r2SCAN run on wurtzite GaN, Si_Ga-Li_Ga pair, charge -1, Cs symmetry, local vibrational mode: the 3rd highest of 5 found about its light atoms (remark: further local modes may be missing; may lie within the host's longitudinal optical band) finished: share of the mode's kinetic energy (on the defect's Si) = 0.18, share of the mode's kinetic energy (on an N 1.80 Å from the defect's Si, the higher in share of 2 such) = 0.18, share of the mode's kinetic energy (on an N 1.80 Å from the defect's Si, the lower in share of 2 such) = 0.11, share of the mode's kinetic energy (on an N 1.79 Å from the defect's Si) = 0.10, share of the mode's kinetic energy (on an N 1.72 Å from the defect's Si) = 0.04, share of the mode's kinetic energy (on a nearby N, the higher in share of 2 such) = 0.03
r²SCAN+rVV10 run on bare TiN(100), (3-aminopropyl)triethoxysilane adsorbed, 1.16 nm² cell (remark: not checked against measurements; crowded by its periodic images) finished: molecular adsorption energy (negative if bound) = -2.99 eV
HSE06 on r²SCAN geometries run on underdense amorphous InGaZnO4 of density 4.75 g/cm³, In atom (neighbours O at 2.05, 2.09, 2.10 and 2.11 Å; nearest metal Ga at 2.96 Å; 2.01 Å from the defect) at an O vacancy (charge +1; the missing O was bonded to 3 In; nearest metals In at 1.8 Å, In at 2.0 Å, In at 2.2 Å, Zn at 3.2 Å and Zn at 3.4 Å) (remark: not checked against measurements; a learned potential made the glass; this method's Ga and In couplings were 30 to 70% too small in two measured radicals; the isotropic part lacks core polarization; this form is never the stable one in HSE06) finished: isotropic ¹¹⁵In hyperfine coupling = 541 MHz, principal ¹¹⁵In hyperfine value (smallest in size) = 501 MHz, principal ¹¹⁵In hyperfine value (middle in size) = 504 MHz, principal ¹¹⁵In hyperfine value (largest in size) = 617 MHz
r2SCAN run on amorphous gallium zinc oxide with an atomic Ga:Zn ratio of 2:1, Ga atom (with a share of the trapped electrons; neighbours O at 1.88, 1.90 and 1.99 Å; nearest metal Ga at 2.40 Å; 3.27 Å from the defect) at an O vacancy holding one H (charge -1; as H on metal; the missing O was bonded to 3 Ga; nearest metals Ga at 1.9 Å, Ga at 1.9 Å, Ga at 2.3 Å, Zn at 3.2 Å and Ga at 3.3 Å) (remark: not checked against measurements; a learned potential made the glass; metals trap two of the electrons, and in HSE06 such forms are almost never as stable as charge +1; without the cell's charged background, about 0.2 eV higher per unit of positive charge; with the core hole its sign may differ) finished: initial-state Ga 1s binding-energy shift (relative to its element's mean in the defect-free film) = -0.17 eV, initial-state Ga 1s binding-energy shift (relative to the same atom without the defect) = -0.24 eV
harmonic transition-state theory on optB88-vdW//rev-vdW-DF2 run on reaction Mo(PhEt)2* → Mo(cyclo[C(CHCH3)CHCHCHCHCH])(PhEt)* + H* on Mo(110) precovered with 4.6 O per nm², 1.75 nm² cell, PhEt: ethylbenzene (remark: the same calculation in rev-vdW-DF2 missed its lab check on clean surfaces' barriers; may be too fast, as any rise to the separated fragments isn't counted) finished: log10 of the forward rate constant in s⁻¹ (200 °C) = 10.8, log10 of the forward rate constant in s⁻¹ (300 °C) = 11.2, log10 of the forward rate constant in s⁻¹ (400 °C) = 11.5
B2GP-PLYP-D3(BJ)//ωB97X-D3(BJ) run on gas-phase ion-pair formation e⁻ + MoCp(allyl)(CO)2 → MoCp(allyl)(CO)⁻ + CO⁺ + e⁻ (remark: not checked against measurements) finished: thermochemical threshold energy at 0 K = 14.96 eV
r2SCAN run on amorphous multicomponent oxide with In, Ga and Zn cations in a mole ratio of 5:1:6, Ga atom (neighbours O at 1.83, 1.84, 1.84 and 1.90 Å; nearest metal In at 3.06 Å), defect-free, quenched sample 3 (remark: not checked against measurements; a learned potential made the glass) finished: initial-state Ga 1s binding-energy shift (relative to its element's mean in the defect-free film) = -0.16 eV
HSE06+rVV10 on r²SCAN+rVV10 geometries run on one Fe atom on a substrate-free InSe single layer with an isolated Se vacancy in the uppermost Se plane (remark: the same calculation in r2SCAN+rVV10 missed its lab check) finished: binding energy (at its deepest site, against the free atom, positive if bound) = 2.98 eV, energy relative to the free atom (at the transition state for passing through) = -1.28 eV, energy relative to an adatom on the pristine sheet (at its deepest site) = -1.85 eV, energy relative to an adatom on the pristine sheet (at the transition state for passing through) = -0.16 eV
LAK ΔSCF on r²SCAN geometries run on amorphous multicomponent oxide with In, Ga and Zn cations in a mole ratio of 2:1:2, Ga atom (neighbours O at 1.78, 1.84, 1.85 and 1.86 Å; nearest metal Zn at 2.81 Å), defect-free, quenched sample 4 (remark: not checked against measurements; a learned potential made the glass) finished: core-level Ga 2p binding-energy shift (relative to its element's mean in the defect-free film) = -0.25 eV
transition-state theory on rev-vdW-DF2 on r²SCAN+rVV10 geometries run on one He atom on free-standing graphene with a divacancy whose 4 rim atoms are replaced by O (remark: not checked against measurements; rough, by a factor of ten or more; no tunnelling) finished: log10 of the rate of crossing the barrier through the sheet in s⁻¹ (per opening, from the gas at 1 bar, 25 °C) = -17.8, log10 of the rate of crossing the barrier through the sheet in s⁻¹ (per opening, from the gas at 1 bar, 400 °C) = -4.2
HSE06 run on zinc blende GaP, W_Ga defect finished: distance from the W atom to its nearest neighbour, P (charge +1) = 2.35 Å, displacement of the W atom from the lattice site (charge +1) = 0.06 Å, distance from the W atom to its nearest neighbour, P (charge 0) = 2.33 Å, displacement of the W atom from the lattice site (charge 0) = 0.01 Å, distance from the W atom to its nearest neighbour, P (charge -1) = 2.31 Å, displacement of the W atom from the lattice site (charge -1) = 0.02 Å
HSE06 (relaxed in HSE06) + transition-state theory with r²SCAN prefactors run on one H atom captured in an O vacancy in a-InGaZnO_x (In:Ga:Zn = 1:1:2), mean over sites (remark: a learned potential made the glass; not checked against measurements) finished: log10 of the lowest-barrier hop's rate per second (charge +1, from H on metal to a hydroxyl, at 100 °C) = -2.0, log10 of the lowest-barrier hop's rate per second (charge +1, from H on metal to a hydroxyl, at 250 °C) = 2.3, log10 of the lowest-barrier hop's rate per second (charge +1, from H on metal to a hydroxyl, at 400 °C) = 4.8
r²SCAN on HSE06 geometries run on HfSiO4 (I41/amd), Si on Hf's site, charge +2, spin 1, about C1 symmetry, nucleus: O with 1 Si at 1.64 Å and 2 Hf at 2.15 to 2.23 Å, 4.46 Å from the atom with the most spin (remark: a lower, rearranged state exists; the sign means little, as η is near 1) finished: quadrupole coupling eQVzz/h of ¹⁷O = 1.92 MHz
r²SCAN+rVV10//rev-vdW-DF2 run on RuO4* → RuO3* + O* on Ru(0001) precovered with 11.8 Si/nm², 1.02 nm² cell (remark: the same calculation in rev-vdW-DF2 missed its lab check on clean surfaces' barriers; the layer has a lower arrangement that the search missed; the barrier may be too high, as the path starts above the reactants' lowest state; the saddle has no imaginary mode on a rigid slab; the surface itself rearranges; the layer rearranges into a lower form than its reference) finished: energy of the transition state relative to the gas-phase reactant = -9.78 eV
binary-encounter-Bethe (BEB) theory on Hartree-Fock orbitals with an ωB97M-V threshold run on gaseous In(SiH3)2, name: bis(silyl)indium (remark: not checked against measurements) finished: peak total electron-impact ionization cross section = 13.7 Å², electron energy at the peak of the ionization cross section = 59 eV
r²SCAN+rVV10 run on amorphous SiO2 surface with an OH density of 4.1 nm⁻², reaction O-H* + GeCl4 → O-GeCl3* + HCl, 1.45 nm² cell (remark: one patch of a glass that a learned potential made; the slab has a lower form) finished: length of the new Ge-O bond in the product = 1.76 Å, length of the new H-O bond in the product = 0.97 Å